DFT results

1. AgBa2O4 in Fmmm: r²SCAN cell volume per atom 16.1 A^3/atom
2. AgRhF4 in P21/c, neutral Ag-on-Rh antisite, 24-atom cell, from the pure elements: GGA-PBEsol (remark: doubtful) formation energy 0.86 eV
3. Ga2IrLaRu(100) surface in I-4m2, 8.7 Å thick: OFR2 electronic density of states near the Fermi level (within about 0.2 eV) 0.722 states/eV per atom
4. La5As3PSb in Cm: r²SCAN (remark: doubtful: it includes the strain energy of another functional's geometry) heat of formation -1.76 eV atom⁻¹
5. Hg2S4SeZn3(010) surface in Cm, 3.9 Å thick: vdW-DF-cx (remark: doubtful: it includes the strain energy of another functional's geometry) surface formation energy 0.52 J/m2
6. Al2GaInP4 in I-4: r²SCAN lattice parameter a 5.574 Å, lattice constant c 11.14 Å
7. As2OSSe in C2/m: HSE06+D3 (remark: doubtful: the cell and its end members may not have kept one structure) mixing energy relative to As2OS2 and As2OSe2 in the C2/m structure -3.955 meV atom⁻¹
8. AsB4P2Sb in R3m: GGA-PBEsol bulk modulus 140 GPa